Computed values

BaSrRu2O6 in P4/mmm, +1% uniaxial strain along [110]
functional: DFT-PBE
mean strain normal to the load axis: -0.276 %

W₃AlC₂ in P6₃/mmc, ε_[0001] = -2.4%, uniaxial
functional: DFT-PBEsol
mean strain normal to the load axis: 0.744 %

ScCuTe₂ in P3m1, ε_[112̄0] = -2%, uniaxial
functional: DFT-PBE
mean strain normal to the load axis: 0.651 %

Al3InN4 in I4/mmm, +1.2% uniaxial strain along [001]
functional: DFT-PBEsol
mean strain normal to the load axis: -0.350 %

BaAgAs in P63/mmc, -1.5% uniaxial strain along [0001]
functional: DFT-PBE
mean strain normal to the load axis: 0.267 %

Ba₂ZrTiO₆ in P4/mmm, ε_[001] = +4.5%, uniaxial
functional: DFT (LDA)
mean strain normal to the load axis: -1.213 %

hexagonal GST, ε_[11̄00] = +0.5%, uniaxial
functional: rev-vdW-DF2
mean strain normal to the load axis: -0.130 %

Bi2RuFeO6 in R3, +3% uniaxial strain along [0001]
functional: DFT-PBE
mean strain normal to the load axis: -0.678 %

ScGaAlN₃ in I4mm, ε_[110] = -3%, uniaxial
functional: DFT-PBE
mean strain normal to the load axis: 0.929 %

Au₂WS₄ in P4̄2m, ε_[110] = -1.5%, uniaxial
functional: PBE+D3(BJ)
mean strain normal to the load axis: 0.555 %

D022 VNi₃, ε_[001] = +0.5%, uniaxial
functional: DFT-PBEsol
mean strain normal to the load axis: -0.169 %

CdHgTe₂ in P3m1, ε_[11̄00] = +1.2%, uniaxial
functional: DFT-PBE
mean strain normal to the load axis: -0.401 %

Ga₃AlAs₄ in R3m, ε_[11̄00] = +1.5%, uniaxial
functional: DFT-PBEsol
mean strain normal to the load axis: -0.348 %

GaAl₂Sb₃ in I4̄m2, ε_[001] = -1%, uniaxial
functional: DFT-PBEsol
mean strain normal to the load axis: 0.335 %

Li₂PbMgP₂O₈ in P3̄, ε_[112̄0] = -0.8%, uniaxial
functional: DFT-PBE
mean strain normal to the load axis: 0.232 %

Mo₂NbN₃ in P6̄, ε_[0001] = -0.75%, uniaxial
functional: DFT-r2SCAN
mean strain normal to the load axis: 0.214 %